Calculated properties

According to ωB97X-D3(BJ), the reactant complex of the gas-phase ligand exchange Nb(CH3)3Cl2 + BH3 → NbH(CH3)3Cl + BH2Cl (singlet) has a Nb-Cl distance (bond that the reaction breaks) of 2.29 Å, a Nb-Cl Mayer bond order (bond that the reaction breaks) of 1.11, a B-H distance (bond that the reaction breaks) of 1.29 Å, a B-H Mayer bond order (bond that the reaction breaks) of 0.58, a Nb-H distance (bond that the reaction forms) of 1.93 Å and a Nb-H Mayer bond order (bond that the reaction forms) of 0.35.